Calculations on a Pm-3m LaPd3 (111)/P-3m1 SrMg2As2 (0001) Schottky contact with r2SCAN+rVV10 with HSE06 band edges (remark: this method failed a lab check: a barrier's change between two metals on one substrate) yield a barrier height ΦBn of 0.79 eV and a barrier height ΦBp of 1.06 eV.
With r2SCAN+rVV10, we obtain for F-43m BN(110) on P42/mnm RuO2(100) (remark: this method missed its lab check) a film electronic permittivity (out-of-plane) of 4.50.
Calculations on Pnnm RuAs2 (101) on top of F-43m ScAuSn (100) with r2SCAN+rVV10 with HSE06 band edges yield a valence band offset ΔEv (positive if lower in ScAuSn) of -0.60 eV and a conduction band offset ΔEc (positive if lower in ScAuSn) of 0.25 eV.
Calculations on P63/mmc Cd(10-10) on Cmcm DyCl3(001) with r2SCAN+rVV10 yield a d_min (film–substrate) of 3.10 Å and an interface dipole (ID) of 0.02 eV.